Simulation summary

Crystal & Case & Theory & Remark & Result \\
\hline
gaseous Se(SiH3)2 & name: bis(silyl)selenium & ωB97M-V//ωB97X-D3(BJ) & the ion is at best metastable & Si 3p AO contribution to the excess-electron MO (optimized anion) 44 %; Se 4p AO contribution to the excess-electron MO (optimized anion) 31 %; Si 3s AO contribution to the excess-electron MO (optimized anion) 14 %; H 1s AO contribution to the excess-electron MO (optimized anion) 8 %; r_rms of the extra electron's orbital in the relaxed anion 2.3 Å \\
gaseous SiMe(vinyl) & name: methyl(vinyl)silicon & ωB97M-V//ωB97X-D3(BJ) & - & Si 3p AO contribution to the excess-electron MO (optimized anion) 70 %; C 2p AO contribution to the excess-electron MO (optimized anion) 26 %; r_rms of the extra electron's orbital in the relaxed anion 2.2 Å \\